DFT results

(110)-oriented rutile TiO2 whose fluorinated surface holds 5.2 terminal and 5.2 bridging F ligands per square nanometre, etch step *TiF2 + HCl(g) → *TiF2-Cl + H (on 1 O) (HCl splitting its H-Cl bond), at a site where one Ti atom starts bonded to O at 1.86, O at 1.90, O at 1.90, O at 2.02, F at 1.97, F at 1.97 Å, 1.15 nm² cell; RPBE//r²SCAN+rVV10 (remark: not checked against measurements; a lower path may exist; a surface atom is also pulled from its site; sensitive to the slab's thickness; the surface is metastable, as it has a lower form); activation energy from the adsorbed state 1.88 eV; ETS relative to the separated reactants 1.94 eV; activation energy of the reverse reaction 0.93 eV; effective barrier, defined as the largest rise from any state to a later state 1.94 eV
borophosphosilicate glass with three B and two P to 14 Si (modelled as Si28B6P4O75), one triplet O2 molecule; rev-vdW-DF2 on r²SCAN+rVV10 geometries (remark: not checked against measurements; the glass is a bond-switching model; the search can miss sites where the gas takes an electron or reacts); median Ea for permeation (highest transition state on the easiest route through the glass vs. the free gas, n = 5 cells) 0.61 eV; median diffusion barrier over 5 cells (highest point on the lowest-barrier path through the glass, relative to the lowest-energy site) 0.81 eV
the product complex of the gas-phase reaction CoCp2 + Si(NH2)4 → Co(NHSi(NH2)3)Cp + CpH, doublet; second reactant: a molecular model of an amino group; surface modeled: silicon nitride; ωB97X-D3(BJ); entropy change from the isolated reactants at 298 K and 1 bar -146.5 J/(mol K); additional inter-reactant Co–N bond distance 2.00 angstrom; Mayer bond order for the additional inter-reactant Co-N bond 0.52; total Hirshfeld charge of the reactant 1 fragment 0.02 e; sum of atomic spin populations over the first reactant 0.95
H/Si(001)-(2×1), reaction SiH4(g) + H* → SiH3* + H2(g) (exchange with a surface group; the molecule's Si atom gives one of its own H atoms to the leaving group, and takes the surface's) at a surface Si atom, 2.36 nm² cell; ωB97M-V//r²SCAN+rVV10 with a CCSD(T) cluster correction (remark: not checked against measurements); adsorption energy before reaction, E(adsorbed) − E(separated) -0.26 eV; energy change on going from the separated reactants to the separated products -0.14 eV; E(adsorbed products) − E(separated reactants), before desorption -0.18 eV; energy required to desorb the gaseous product 0.04 eV
gaseous SiEtCl2, name: dichloro(ethyl)silicon; ωB97M-V//ωB97X-D3(BJ); adiabatic electron affinity Eea 2.29 eV
monoclinic HfO2(010) between Pt(111) electrodes, mean line of the regular Hf atoms 3 to 5.5 Å from the metal in the monoclinic HfO2(010) in a stack; r²SCAN ΔSCF (remark: one small model of the interface; the oxide's binding energies are probably too high); ΔBE (Hf 4f, Fermi-referenced solid minus vacuum-referenced HfF4 gas) -8.87 eV
zinc blende AlN co-doped with 16.7% B and 16.7% Y on the cation sites, stress-free, one quasi-random Al32B8Y8N48 cell; GGA-PBEsol (remark: not checked against measurements); lattice parameter a 4.415 angstrom
CHC + O → C2 + OH reaction with all species adsorbed on W(110); rev-vdW-DF2 (remark: this method missed its lab check); activation energy relative to the separately adsorbed reactants 1.83 eV
Ti impurity at the coincidence-matched Ru(0001)/Ta(110) (bcc) heterointerface, one solute atom per 0.76 nm², matched at 6:5 surface cells, rotated by 19.5°, Ta strained by 0.2% and -1.8%; GGA-PBEsol (remark: not checked against measurements; an idealized interface, with no sites tried inside the Ta); solute segregation energy to the lowest-energy site from a substitutional site in bulk Ru (negative if bound) -0.23 eV
gas-phase SiH4 activation by RhCl(PF3)2 through oxidative addition to yield RhH(SiH3)Cl(PF3)2; ωB97X-D3(BJ); ΔSr(T = 298 K, P = 1 bar) -131.1 J/(mol K); zero-point energy difference (products minus reactants) 5.6 kJ/mol
the gas-phase reaction SbI3 + NH3 → SbI2(NH2) + HI; ωB97M-V//PBE0-D3(BJ) (remark: not checked against measurements); reaction enthalpy ΔHr at T = 298 K 84.9 kJ/mol; free energy change ΔG for the reaction at 298 K, 1 bar 80 kJ/mol; free energy change ΔG for the reaction at 500 K, 1 bar 74 kJ/mol; free energy change ΔG for the reaction at 700 K, 1 bar 68 kJ/mol
surface dissociation step AlF2I* + * → AlF2* + I* on Al/Ni-terminated NiAl(110); rev-vdW-DF2 (remark: this method puts whole depositions too far uphill; a bond is so stretched that an adsorbate may be little more than its pieces); ΔEr (each adsorbed species calculated separately) -0.07 eV
dissociative electron attachment to gas-phase SiHFCl yielding Cl⁻ and SiHF; B2GP-PLYP-D3(BJ)//ωB97X-D3(BJ) (remark: not checked against measurements); thermochemical reaction threshold ΔE(0 K) -0.11 eV
Al(N(CH3)2)F2(ad) → Al(N(CH3)2)F(ad) + F(ad) (γ-TiAl(110) slab, Al termination); r²SCAN+rVV10//rev-vdW-DF2 (remark: this method puts whole depositions too far uphill; the slab's lower magnetic state isn't used); ΔEr (each adsorbed species calculated separately) 0.60 eV
gas-phase dissociation AlMe(Me-amd)⁻ → Al(Me-amd) + CH3⁻, Me-amd: N,N'-dimethylacetamidinato; ωB97M-V//ωB97X-D3(BJ) (remark: not checked against measurements); ΔE of dissociation at 0 K 2.29 eV
the gas-phase ion-pair formation e⁻ + Si(OMe)3(OEt) → Si(OMe)3⁺ + OEt⁻ + e⁻; PBE0-D3(BJ)//ωB97X-D3(BJ) (remark: not checked against measurements); thermochemical reaction threshold ΔE(0 K) 9.71 eV
rock-salt titanium(III) nitride (Fm-3m, No. 225), V_N–P_N complex, in the lowest form on its migration path; r²SCAN (remark: a rival form or path lies close; not checked against measurements); minimum principal component of the elastic dipole tensor (positive = expansive) 18.7 eV; intermediate eigenvalue of the elastic dipole tensor (positive for lattice expansion) 21.0 eV; largest principal value of the elastic dipole tensor (positive for lattice expansion) 23.1 eV
the gas-phase dissociation TiCl2I → TiCl2 + I; CCSD(T)//ωB97X-D3(BJ) (remark: not checked against measurements); bond cleavage energy at 0 K 3.05 eV
monoclinic gallia, Hf_Ga, charge +1, on the Ga site with 6 O at 1.94 to 2.07 Å; r²SCAN (remark: such values missed their lab check, which had only other elements); initial-state contribution to the Ga 2p XPS binding-energy shift from the pristine crystal, averaged over 2 atoms 3.1 Å from the defect centre 0.48 eV; initial-state contribution to the Ga 2p XPS binding-energy shift from the pristine crystal, averaged over 2 atoms 3.2 Å from the defect centre 0.42 eV; initial-state contribution to the Ga 2p XPS binding-energy shift from the pristine crystal, averaged over 2 atoms 3.3 Å from the defect centre 0.46 eV; initial-state Ga 2p BE shift vs. pristine bulk (one atom at 3.4 Å from the defect center, lower-valued of 2 distinct environments there) 0.35 eV; Ga 2p BE(defective) − BE(pristine), initial state only, single atom, higher-valued of 2 kinds of site at 3.4 Å from the defect centre 0.42 eV
gas-phase reaction AlH2(iBu) → AlH3 + Me2C=CH2; ωB97M(2)//PBE0-D3(BJ) (remark: not checked against measurements); reaction enthalpy ΔHr at T = 298 K 102.7 kJ/mol
bixbyite indium sesquioxide, Ca_In, charge 0, spin 1/2, on the In site with 6 O at a mean 2.18 Å, about C1 symmetry, nucleus: O with 2 In at 2.16 to 2.23 Å and 1 Ca at 2.42 Å, with the most spin; PBEsol on HSE06 geometries (remark: a lower, rearranged state exists); isotropic ¹⁷O hyperfine constant A_iso -18.4 MHz; anisotropic ¹⁷O hyperfine coupling constant b (A∥ = a + 2b) -72.4 MHz; CQ(¹⁷O) -7.76 MHz; local spin population from Voronoi analysis 0.491 electrons
MoBr4/SiH3N(CH3)2 thermal ALD of MoSi2 (MoBr4 dosed first) on Si-terminated t-MoSi2(112) (t = tetragonal), doses: 10 Pa for 2 s then 100 Pa for 10 s, with 5 s purges; a mean-field microkinetic model on rev-vdW-DF2 (worse than guessing on published processes) (remark: this model missed its lab check; growth from the precursor alone may be false; some by-products' volatility is assumed; saturation is unsure, as dense layers rebuild the surface; no growth of MoSi2, with solid MoBr2 favoured; that may be false, as this functional puts deposition too far uphill); net Mo atom uptake per ALD cycle at 100 °C 0.00 atoms/nm²; net Si atom uptake per ALD cycle at 100 °C 0.00 atoms/nm²
interstitial H in a stack of monoclinic HfO2(001) between Ti3AlC(001) electrodes, 1.8 Å from the electrode's outer plane at interface 1, 7.5×10¹³ per cm²; LAK (remark: one site in one model; not checked against measurements); E_f at the electrode's EF (H2 molecule reference) -0.57 eV
polar orthorhombic (Pca21) HfO2 with Mg on 3.12% of the cation sites and compensating vacancies on 1.56% of the O sites, (111) film at -1% biaxial strain, one quasi-random Hf31MgO63 cell; r²SCAN+rVV10; CN_eff(Mg) 5.6; average bond length lav of Mg 2.094 angstrom; CN_eff(Hf) 6.7; average bond length lav of Hf 2.122 angstrom; CN_eff(O) 3.4; average bond length lav of O 2.120 angstrom
a-InGaZnO4 (cooling rate 270 K/ps), O atom (bonded to 1 In, 1 Ga and 1 Zn; 3.64 Å from the defect) at interstitial H (charge +1; as a hydroxyl; nearest metals Ga at 2.4 Å, In at 2.6 Å, In at 2.8 Å, Zn at 2.9 Å and Ga at 3.1 Å); LAK on r²SCAN geometries (remark: such values missed their lab check; a learned potential made the glass); ¹⁷O quadrupolar coupling constant C_Q 4.90 MHz
amorphous oxide of Ga and Zn in the atomic ratio 2:1, O atom (bonded to 3 Ga at 1.86 to 1.92 Å) (the 2nd highest in coupling of 3 such), defect-free, quenched sample 1; HSE06 on r²SCAN geometries (remark: such values missed their lab check; a learned potential made the glass); ¹⁷O quadrupolar coupling constant C_Q 6.33 MHz
[Ga(NH2OH)2(H2O)4]³⁺ in aqueous solution, octahedral, singlet, ligand bound by 2 O on N, protonated at amine N ×2; ligand, in any protonation state: hydroxylamine; ωB97M-V/SMD//B3LYP-D4 with no outer waters; HOMO eigenvalue -11.424 eV; LUMO energy level (E_LUMO, potentially a diffuse state) 0.182 eV; solvation free energy (continuum model) -1843.9 kJ/mol; dipole moment (origin at the center of mass) 9.01 D
gaseous GeHMeCl, name: chlorohydrido(methyl)germanium; r²SCAN-D4//ωB97X-D3(BJ) (remark: not checked against measurements); vertical ionization potential 8.48 eV; adiabatic ionization energy 7.50 eV; EA (vertical) 1.20 eV; adiabatic electron affinity Eea 2.03 eV; vertical detachment energy (VDE) of the anion 2.59 eV
Li2AuGa (F-43m); r²SCAN (VASP) (remark: not checked against measurements); AFS (sum of spin-up and spin-down) 34.0 Å⁻²; average Fermi velocity 11.3 ×10⁵ m/s; N(EF) 0.285 states/(eV atom)
a free-standing (110) film of 6 cation layers cut from tetragonal (P42/nmc) Hf0.5Zr0.5O2, indexed on a 3.6 × 3.6 × 5.2 Å cell, Hf and Zr in alternate planes, with 1 × (O replaced by 2 F) on each face per 26 Å² cell; r²SCAN+rVV10 (remark: not checked against measurements; it may have no barrier to the lower form; only metastable); relative change in interlayer spacing from the bulk value for cation layers 1 and 2 (layer 1 at the face with the higher vacuum level) 2.6 %; relative change in interlayer spacing from the bulk value for cation layers 2 and 3 (layer 1 at the face with the higher vacuum level) -0.2 %; relative change in interlayer spacing from the bulk value for cation layers 3 and 4 (layer 1 at the face with the higher vacuum level) 0.6 %; relative change in interlayer spacing from the bulk value for cation layers 4 and 5 (layer 1 at the face with the higher vacuum level) -0.4 %; relative change in interlayer spacing from the bulk value for cation layers 5 and 6 (layer 1 at the face with the higher vacuum level) 2.7 %
the gas-phase abstraction Ir(MeCp)(chd) + H → Ir(cyclo[CH2CHCHCHCHCH])(MeCp) + H2, chd: 1,3-cyclohexadiene; ωB97X-D3(BJ); activation entropy at 298 K and 1 bar relative to the separated reactants on the doublet surface -100.0 J/(mol K); zero-point energy correction to the activation enthalpy from separated reactants (doublet pathway) -6.6 kJ/mol
the gas-phase dissociative ionization e⁻ + nacnac → CH3NC(CH3)CHCCH3⁺ (rearranged) + NMe + 2 e⁻, parent molecule: the neutral radical of the N,N'-dimethyl-2,4-pentanediiminato ligand; ωB97M-V//ωB97X-D3(BJ) (remark: not checked against measurements); thermochemical reaction threshold ΔE(0 K) 9.19 eV